First-principles data

Ca2V2O7 (#12), neutral vanadium-site vacancy (v_V), V-rich | r2SCAN meta-GGA | formation energy: 12.13 eV
Dy4PdGa12 (#229), neutral palladium-site vacancy (V_Pd), Pd-rich | r2SCAN meta-GGA | formation energy: 2.49 eV
UCu4Al8 (#139), neutral uranium-site vacancy (V_U), U-rich | r2SCAN meta-GGA | formation energy: 1.98 eV
La3YIr8 (#160), neutral yttrium-site vacancy (V_Y), Y-rich | r2SCAN meta-GGA | formation energy: 3.17 eV
La4O4Se2S (#38), neutral oxygen-site vacancy (V_O), 4c site (0.24, 0, 0.09), under O-rich conditions | r2SCAN meta-GGA | formation energy: 6.44 eV
ZrOsP (#189), neutral zirconium-site vacancy (V_Zr), Zr-rich | r2SCAN meta-GGA | formation energy: 2.89 eV
Sr5Bi2O2 (P4/mmm), neutral O vacancy, O-rich | r2SCAN+rVV10 | formation energy: 6.16 eV
IrGa2 (#63), neutral iridium-site vacancy (V_Ir), 4c site (0, 0.15, 0.25), under Ir-rich conditions | r2SCAN meta-GGA | formation energy: 2.18 eV
CaRh2B2 (Fddd), neutral Rh vacancy, Rh-rich | r2SCAN meta-GGA | formation energy: 3.69 eV
ordered TiGe1.5Si0.5 (#20), neutral germanium-site vacancy (V_Ge), 8c site (0.24, 0.17, 0.5), under Ge-rich conditions | r2SCAN meta-GGA | formation energy: 1.64 eV
Heusler Pd2TiSn, neutral palladium-site vacancy (V_Pd), Pd-rich | r2SCAN meta-GGA (remark: Another defect let the crystal relax to a form that is 5 meV per atom lower, so the crystal may be unstable, though in a metal so small a gain may come from the sampling of k-points) | formation energy: 0.90 eV
M'-YTaO4 (P2/c), neutral Y vacancy, Y-rich | r2SCAN meta-GGA | formation energy: 15.05 eV
Na4PuO4(OH)3·2H2O (#2), neutral sodium-site vacancy (V_Na), Wyckoff 2i, x = 0.45, y = 0.16, z = 0.92, sodium-rich growth | r2SCAN meta-GGA | formation energy: 4.80 eV
ordered Hf0.75Ti0.25N (#221), neutral nitrogen-site vacancy (V_N), 3d site (0.5, 0, 0), under N-rich conditions | r2SCAN meta-GGA | formation energy: 3.33 eV
BaPt2 (#227), neutral barium-site vacancy (V_Ba), Ba-rich | r2SCAN meta-GGA | formation energy: 1.81 eV
CuMg2WO6 (#14), neutral oxygen-site vacancy (V_O), in the oxygen-rich limit, 4e position at fractional coordinates 0.2, 0.71, 0.39 | r2SCAN meta-GGA | formation energy: 3.07 eV